Computed values

Calculations on the (001) tetragonal Nb₂Ta₅ surface (I4/mmm) (11.5 Å film) with r2SCAN yield a calculated band-gap energy of 0.00 eV.
Calculations on the (11-20) surface of Hf4Sb2AsP (P-3m1) (9.5 Å film) with HSE06 yield a calculated band-gap energy of 0.00 eV.
Calculations on the (110) orthorhombic ZnCu₂Au surface (Pmm2) (4.3 Å film) with HSE12s yield a calculated band-gap energy of 0.00 eV.
Calculations on a (001) film of MgHf4N5 (about 9 Å thick ({100} on the underlying cubic axes), with Ca for the outermost Mg) with HSE06 yield a calculated band-gap energy of 0.00 eV.
Calculations on the (10-10) surface of Zr3Co2Cu3 (P-62m) (5.7 Å film) with HSE06 yield a calculated band-gap energy of 0.00 eV.
Calculations on Bi6Cu2SiGeSe14 (P3) with MS-B86bl yield a calculated band-gap energy of 1.17 eV.
With HSE06, we obtain for monoclinic PbHg₂Cu₄GeS₆Se₂ (Cm) a calculated band-gap energy of 0.30 eV.
Calculations on the (010) monoclinic SrCF surface (C2/m) (6.1 Å film) with HSEsol yield a calculated band-gap energy of 4.39 eV.
With BEEF-vdW, we obtain for the (111) cubic Cu₃Si surface (Pm3̄m) (10.4 Å film) a calculated band-gap energy of 0.00 eV.
Calculations on the (101̄0) trigonal Cu₃Ag₂Co surface (P3̄m1) (9.2 Å film) with HSE12s yield a calculated band-gap energy of 0.00 eV.
Calculations on 3R-WSe₂ (R3m) with HSE06+D3(BJ) yield a calculated band-gap energy of 1.53 eV. Experiment gives WSe2 (P63/mmc) a band gap of 1.2 eV (indirect).
With WC, we obtain for cubic BeLi₂Ge (F4̄3m) a calculated band-gap energy of 0.21 eV.
With HSE12, we obtain for the (11-20) surface of NaLi2LaP2 (P-3m1) (10.7 Å film) a calculated band-gap energy of 1.77 eV.
Calculations on the (101̄0) hexagonal Sc₂MgN surface (P6₃/mmc) (5.5 Å film) with HSE06 yield a calculated band-gap energy of 0.00 eV.
Calculations on tetragonal Zn₄CuHf₅ (P4/mmm) with HSE06 yield a calculated band-gap energy of 0.00 eV.
With PBEsol, we obtain for the (100) TlSe-type TlS surface (7.7 Å film) a calculated band-gap energy of 1.30 eV. When bulk TlS (I4/mcm) is measured, the band gap is 0.9 eV.